Calculated properties

According to PBEsol on rescaled r2SCAN geometries, an additional F atom in a-MoN (in one cell, at the most stable site, with nearby atoms Mo 2.14, Mo 2.16, N 2.53 Å away, without zero-point energy) (remark: not checked against measurements; a learned potential made the glass) has a ΔE_sol per atom from F2(g) at the lowest-energy site of -3.26 eV. According to PBEsol on rescaled r2SCAN geometries, an additional Cl atom in a-Ru50Ta50 (in one cell, at the most stable site, with nearby atoms Ru 2.37, Ru 2.48, Ta 2.48, Ru 2.51, Ta 2.62, Ta 2.70 Å away, without zero-point energy) (remark: not checked against measurements; a site's energy may be too low, if the glass itself settled; a learned potential made the glass) has a ΔE_sol per atom from Cl2(g) at the lowest-energy site of 0.51 eV. At the RPBE on rescaled r2SCAN geometries level, an additional N atom in a-Ta36Si14N50 (in one cell, at the most stable site, with nearby atoms Si 1.76, Ta 2.03, Ta 2.10, Ta 2.25 Å away, without zero-point energy) (remark: not checked against measurements; the glass itself settled at a site, which makes this unsure; a learned potential made the glass) shows a ΔE_sol per atom from N2(g) at the lowest-energy site of -1.09 eV. At the PBEsol on rescaled r2SCAN geometries level, an extra H atom in amorphous WN (in one cell, at the most stable site, with nearby atoms N 1.03, N 2.33, N 2.40 Å away, without zero-point energy) (remark: not checked against measurements; a learned potential made the glass) shows a ΔE_sol per atom from H2(g) at the lowest-energy site of -0.45 eV. According to PBEsol on rescaled r2SCAN geometries, an additional C atom in a-WSi2 (avg. over cells, w/o ZPE) (remark: not checked against measurements; a cell of the glass isn't fully settled; a learned potential made the glass) has a solution energy at the most stable site (per atom, from diamond) of 0.33 eV. According to PBEsol on rescaled r2SCAN geometries, an extra F atom in amorphous WSi2 (in one cell, at the most stable site, with nearby atoms Si 1.68, Si 2.22, W 2.81 Å away, without zero-point energy) (remark: not checked against measurements; a cell of the glass isn't fully settled; a learned potential made the glass) has a ΔE_sol per atom from F2(g) at the lowest-energy site of -2.00 eV. At the r2SCAN level, an extra O atom in amorphous TaC (in one cell, at the most stable site, with nearby atoms Ta 2.03, Ta 2.12, Ta 2.12, Ta 2.36 Å away, without zero-point energy) (remark: not checked against measurements; a learned potential made the glass) shows an absorption energy per atom at the most stable site relative to triplet-state O2 gas of -3.80 eV. According to PBEsol on rescaled r2SCAN geometries, an additional O atom in a-Ti35Al15N50 (avg. over cells, w/o ZPE) (remark: not checked against measurements; a most stable site has a host atom moved to another place, and a lower one may have been missed; a learned potential made the glass) has an absorption energy per atom at the most stable site relative to triplet-state O2 gas of -4.92 eV. At the PBEsol on rescaled r2SCAN geometries level, an additional O atom in a-W2C (most favorable site in a single supercell, 2.04, 2.07, 2.09 and 2.10 Å from nearby W atoms, zero-point energy not included) (remark: not checked against measurements; a learned potential made the glass) shows an absorption energy per atom at the most stable site relative to triplet-state O2 gas of -1.90 eV. At the PBEsol on rescaled r2SCAN geometries level, an additional O atom in a-TiN (most favorable site in a single supercell, 1.95, 1.99, 2.02 and 2.05 Å from nearby Ti atoms, zero-point energy not included) (remark: not checked against measurements; a learned potential made the glass) shows an absorption energy per atom at the most stable site relative to triplet-state O2 gas of -4.57 eV. At the PBEsol on rescaled r2SCAN geometries level, an extra F atom in amorphous W2N (in one cell, at the most stable site, with nearby atoms W 2.22, W 2.26, N 2.42, N 2.47, N 2.52, W 2.58 Å away, without zero-point energy) (remark: not checked against measurements; the glass itself settled at a site, which makes this unsure; a most stable site has a host atom moved to another place, and a lower one may have been missed; a learned potential made the glass) shows a ΔE_sol per atom from F2(g) at the lowest-energy site of -2.94 eV. According to RPBE on rescaled r2SCAN geometries, an additional C atom in a-TiSi (in one cell, at the most stable site, with nearby atoms Si 1.84, Ti 2.04, Ti 2.09, Ti 2.19, Ti 2.20, Ti 2.32 Å away, without zero-point energy) (remark: not checked against measurements; a learned potential made the glass) has a solution energy at the most stable site (per atom, from diamond) of -0.62 eV.